gaseous [Zn(OiPr)2]2 by PBE0-D3(BJ) => shortest Zn-O distance (centre to ligand) 1.794 Å, longest Zn-O distance (centre to ligand) 1.936 Å, intrinsic atomic orbital charge on the central Zn 1.46 e, Bader charge on the central Zn 1.28 e, distance between the two central atoms 2.894 Å
gaseous Zn(acac)2(AsH3), acac: acetylacetonato by PBE0-D3(BJ) => shortest Zn-O distance (centre to ligand) 1.935 Å, longest Zn-O distance (centre to ligand) 1.938 Å, Zn-As distance (centre to ligand) 3.904 Å, intrinsic atomic orbital charge on the central Zn 1.53 e, Bader charge on the central Zn 1.39 e